Formula  Functional  Shortest C–Ir bond length between adsorbate and surface [Å]  d(C–C) in the adsorbate [Å]  d_C–O of the adsorbed species [Å]  d_O–H of the adsorbed species [Å]
CCOH on Ir(211)  rev-vdW-DF2  2.04  1.46  1.36  0.98